{"formula": "Sr4PtIn", "sg": "C2/c", "xc": "r2SCAN", "platinum electric field gradient (Vzz) [×10²¹ V/m²]": 12.9, "Pt quadrupolar asymmetry parameter ηQ": 0.61}